HSE06+D3(BJ) gives a vacancy on a Mo site near the interface of amorphous HfO$_2$ on monolayer MoS$_2$ (3.0 Å into monolayer MoS$_2$ from interface 1, site bonded to 6 S) (remark: one site in one model; includes a wider rearrangement of the stack; the carrier is trapped on other atoms nearby; not converged with the cell's size; this method missed its lab check; includes rebonding) a vertical level above valence band of monolayer MoS2 (charge +1 to 0) of 1.52 eV, a relaxation energy after the vertical transition (charge +1 to 0) of 0.15 eV and a mass-weighted displacement ΔQ between the charge states (+1/0) of 3.1 amu^½ Å.